Simulation summary

r2SCAN meta-GGA predicts that Zr at the Σ11 (113)[1-10] symmetric tilt grain boundary in bcc Mo (substituting for Mo 3.1 Å from the boundary plane, one solute atom per 0.99 nm²) (remark: this method missed its lab check) has an E_seg vs. substitutional solute in bulk Mo (E_seg < 0: segregation favored) of -0.36 eV.